Computed values

- MgZn$_{2}$Al$_{2}$O$_{6}$ (R3m, rhombohedral): DFT-PBEsol volume per atom 10 Å³ per atom
- C$_{5}$Bi$_{4}$ (R3c, rhombohedral): r²SCAN+D3(BJ) lowest optical phonon frequency at Γ (imaginary shown as negative) 41.84 cm-1
- Hf2Nb2CN3 (Pmmm): DFT-PBEsol bulk modulus 299 GPa
- Mg2Si2P3As (C2): DFT (r2SCAN) theoretical E$_{gap}$ 1.6 eV
- Al$_{2}$B$_{3}$N$_{5}$ (Imm2, orthorhombic), -2% equibiaxial strain in (001): DFT-PBEsol (remark: without LO-TO splitting) highest optical phonon frequency at Γ 1063 cm-1
- ordered GaTe$_{0.5}$S$_{0.5}$ (R3m, rhombohedral): MN12-SX theoretical E$_{gap}$ 1.4 eV
- NbPdGe (I4/mmm): DFT-PBEsol ΔE$_{f}$ -0.5 eV/atom
- Si$_{4}$C$_{3}$Ge (P-43m, cubic), (001) in-plane biaxial strain of +3%, no out-of-plane cell relaxation: MS-PBEl strain energy per atom 25.40 meV per atom, average in-plane normal stress (+ tensile, − compressive) 10.28 GPa